Calculated properties

gaseous IrMe(CO)3 (name: tricarbonyl(methyl)iridium) was studied in binary-encounter-Bethe (BEB) theory on G0W0 levels//ωB97X-D3(BJ) (remark: not checked against measurements), where its total electron-impact ionization cross section Q_ion(70 eV) equals 19.0 Å², its total electron-impact ionization cross section Q_ion(100 eV) equals 18.8 Å², its total electron-impact ionization cross section Q_ion(200 eV) equals 15.5 Å², its total electron-impact ionization cross section Q_ion(500 eV) equals 9.40 Å² and its total electron-impact ionization cross section Q_ion(1000 eV) equals 5.78 Å².
gaseous MoF2(OH) (name: difluoro(hydroxo)molybdenum) was studied in binary-encounter-Bethe (BEB) theory on G0W0 levels//ωB97X-D3(BJ) (remark: not checked against measurements), where its total electron-impact ionization cross section Q_ion(70 eV) equals 9.10 Å², its total electron-impact ionization cross section Q_ion(100 eV) equals 9.41 Å², its total electron-impact ionization cross section Q_ion(200 eV) equals 8.23 Å², its total electron-impact ionization cross section Q_ion(500 eV) equals 5.24 Å² and its total electron-impact ionization cross section Q_ion(1000 eV) equals 3.29 Å².
gaseous InMe3(SMe2) (name: (dimethyl sulfide)trimethylindium) was studied in binary-encounter-Bethe (BEB) theory on G0W0 levels//ωB97X-D3(BJ) (remark: not checked against measurements), where its total electron-impact ionization cross section Q_ion(70 eV) equals 25.3 Å², its total electron-impact ionization cross section Q_ion(100 eV) equals 24.4 Å², its total electron-impact ionization cross section Q_ion(200 eV) equals 19.1 Å², its total electron-impact ionization cross section Q_ion(500 eV) equals 11.2 Å² and its total electron-impact ionization cross section Q_ion(1000 eV) equals 6.80 Å².
gaseous La(vinyl)3 (name: trivinyllanthanum) was studied in binary-encounter-Bethe (BEB) theory on G0W0 levels//ωB97X-D3(BJ) (remark: not checked against measurements), where its total electron-impact ionization cross section Q_ion(70 eV) equals 22.8 Å², its total electron-impact ionization cross section Q_ion(100 eV) equals 21.7 Å², its total electron-impact ionization cross section Q_ion(200 eV) equals 16.7 Å², its total electron-impact ionization cross section Q_ion(500 eV) equals 9.58 Å² and its total electron-impact ionization cross section Q_ion(1000 eV) equals 5.75 Å².
gaseous SbH2(SiMe3) (name: dihydrido(trimethylsilyl)antimony) was studied in binary-encounter-Bethe (BEB) theory on G0W0 levels//ωB97X-D3(BJ) (remark: not checked against measurements), where its total electron-impact ionization cross section Q_ion(70 eV) equals 19.2 Å², its total electron-impact ionization cross section Q_ion(100 eV) equals 18.0 Å², its total electron-impact ionization cross section Q_ion(200 eV) equals 13.4 Å², its total electron-impact ionization cross section Q_ion(500 eV) equals 7.54 Å² and its total electron-impact ionization cross section Q_ion(1000 eV) equals 4.48 Å².
Within binary-encounter-Bethe (BEB) theory on G0W0 levels//ωB97X-D3(BJ), gaseous Cu(OEt) (name: ethoxocopper) (remark: not checked against measurements) is found to have a total electron-impact ionization cross section Q_ion(70 eV) of 11.9 Å², a total electron-impact ionization cross section Q_ion(100 eV) of 12.1 Å², a total electron-impact ionization cross section Q_ion(200 eV) of 10.5 Å², a total electron-impact ionization cross section Q_ion(500 eV) of 6.89 Å² and a total electron-impact ionization cross section Q_ion(1000 eV) of 4.41 Å².
gaseous Ir(O)H (name: hydridooxoiridium) was studied in binary-encounter-Bethe (BEB) theory on G0W0 levels//ωB97X-D3(BJ) (remark: not checked against measurements), where its total electron-impact ionization cross section Q_ion(70 eV) equals 8.64 Å², its total electron-impact ionization cross section Q_ion(100 eV) equals 8.49 Å², its total electron-impact ionization cross section Q_ion(200 eV) equals 6.93 Å², its total electron-impact ionization cross section Q_ion(500 eV) equals 4.19 Å² and its total electron-impact ionization cross section Q_ion(1000 eV) equals 2.57 Å².